Simulation summary

Calculations on CaS2O7 (P21) with DFT-PBE yield a density ρ of 2.03 g cm⁻³, a formation energy ΔEcp relative to the most competing phases of -26 meV atom⁻¹ and an E_coh of 4.77 eV per atom. Calculations on VLi4O4F (P-1) with DFT-r2SCAN yield a density ρ of 2.53 g cm⁻³, a formation energy ΔEcp relative to the most competing phases of 12 meV atom⁻¹ and an E_coh of 4.99 eV per atom. With DFT-r2SCAN, we obtain for PtMgNaH6 (F-43m) a density ρ of 5.22 g cm⁻³, a formation energy ΔEcp relative to the most competing phases of 135 meV atom⁻¹, an E_coh of 2.73 eV per atom and a density of states at the Fermi level of 0.19 per eV per atom. With DFT-r2SCAN, we obtain for MnNb2Si2 (P4/mbm) a density ρ of 6.58 g cm⁻³, an E_coh of 5.70 eV per atom and a density of states at the Fermi level of 0.237 per eV per atom. With DFT-r2SCAN, we obtain for CmPt (Pnma) a density ρ of 15.91 g cm⁻³, a formation energy ΔEcp relative to the most competing phases of -99 meV atom⁻¹, an E_coh of 5.96 eV per atom and a density of states at the Fermi level of 0.50 per eV per atom. Calculations on SbOF (Aem2) with DFT-r2SCAN yield a density ρ of 4.81 g cm⁻³ and an E_coh of 3.95 eV per atom. Experiment gives UNi2 (C14, P63/mmc) a density of 13.46 g/cm³. Calculations on UNi2 (Fd-3m) with DFT-r2SCAN yield a density ρ of 13.68 g cm⁻³, an E_coh of 5.13 eV per atom and a density of states at the Fermi level of 0.738 per eV per atom. Calculations on Au2IBr (I41md) with r2SCAN+rVV10 yield a density ρ of 8.14 g cm⁻³ and an E_coh of 2.67 eV per atom. Calculations on RhBaAsH (P4/nmm) with DFT-r2SCAN yield a density ρ of 6.39 g cm⁻³, a formation energy ΔEcp relative to the most competing phases of 33 meV atom⁻¹ and a density of states at the Fermi level of 0.36 per eV per atom. With DFT-r2SCAN, we obtain for Mn4FeH (I4/mmm) a density ρ of 6.60 g cm⁻³, a formation energy ΔEcp relative to the most competing phases of 60 meV atom⁻¹, an E_coh of 3.29 eV per atom and a density of states at the Fermi level of 0.27 per eV per atom. With DFT-PBE, we obtain for ordered Cs0.5K0.5I0.5Br0.5 (P3m1) a density ρ of 2.54 g cm⁻³, a formation energy ΔEcp relative to the most competing phases of 76 meV atom⁻¹ and an E_coh of 2.66 eV per atom. Measurements on YSi2 (P6/mmm) find a density of 4.265 g/cm³ (hexagonal, X-ray). With DFT-r2SCAN, we obtain for YSi2 (P6/mmm) a density ρ of 4.20 g cm⁻³, a formation energy ΔEcp relative to the most competing phases of 96 meV atom⁻¹, an E_coh of 5.03 eV per atom and a density of states at the Fermi level of 0.61 per eV per atom.